{"compound": "GeSi2O6", "space_group": "C2/c", "method": "DFT (r2SCAN)", "distance to the next valence band [eV]": 0.18}